First-principles data

Au₂Ni₅FeN₂ (I4/mmm, No. 139) by GGA-PBEsol -> magnetic moment per atom 0.37 μ_B/atom
Rb2LaBiS4 (P2/m) by SevenNet-l3i5 (machine-learned potential) -> mean atomic volume 30.3 Å3/atom
FeLu₂LiO₆ (R-3, No. 148), 120° spiral spin structure by PBEsol+U -> magnetic moment per atom 0.00 μ_B/atom
CrCoCl₆ (R-3, No. 148) by SOGGA11 -> density of states within about 0.2 eV of the Fermi energy 0.874 states/eV per atom, spin polarisation near the Fermi level -99.90 %, largest local spin magnetic moment μ_spin 2.609 Bohr magnetons
PdRb₂F₃I (Amm2, No. 38) by r²SCAN -> mean atomic volume 23.5 Å3/atom
SnNi₄Ag (F-43m, No. 216) by GGA-PBEsol -> B_0 167 GPa
LaPdCuGa (R3m) by GGA-PBEsol -> density of states within about 0.2 eV of the Fermi energy 0.667 states/eV per atom, mean magnitude of the group velocity on the Fermi surface 4.490 10⁵ m/s
CdAgCsSe₂ (I-4m2, No. 119), in the unit cell of CsAgCdTe₂ by mTASK -> calculated E_g 2.18 eV